Within r²SCAN, FeRhSb6 [#12] is found to have a theoretical energy gap of 0.0 eV.

Bi8Ti4O21 [#5] was studied in HSE, where its theoretical energy gap equals 2.8 eV.

K3NdHo2S6 [C2/m] was studied in HSE (remark: 4f levels left out), where its theoretical energy gap equals 3.2 eV.

Within r²SCAN, Ag3Ga11 [#8] is found to have a theoretical energy gap of 0.0 eV.

Within HSE, Rb3Y3PtO8 [#166] is found to have a theoretical energy gap of 3.4 eV.

Within r²SCAN+U, BaFeH2P3O11 [P1] is found to have a theoretical energy gap of 2.8 eV.

RbNa2TaSe4 [#121] was studied in HSE, where its theoretical energy gap equals 2.9 eV.

ZnInAlO4 [#63] was studied in GW (G₀W₀@r²SCAN), where its theoretical energy gap equals 4.0 eV.

Within HSE, lithium hexafluoroaurate [#148] is found to have a theoretical energy gap of 4.3 eV.

SrIr2Sn2 [#139] was studied in HSE, where its theoretical energy gap equals 0.0 eV.

Within HSE, Rb3AcSb2O6 [P-3m1] is found to have a theoretical energy gap of 4.0 eV.

Within r²SCAN, Ba2Mg3Ag [R-3m] is found to have a theoretical energy gap of 0.0 eV.

Within r²SCAN, TiCrFeGa [F-43m] is found to have a theoretical energy gap of 0.2 eV.

Within r²SCAN+rVV10, Ac2BiScS6 [#14] is found to have a theoretical energy gap of 1.8 eV.

Ba2SrCo2O6 [#166] was studied in HSE, where its theoretical energy gap equals 3.6 eV.

Within HSE, Rb3CuTe2 [#167] is found to have a theoretical energy gap of 2.8 eV.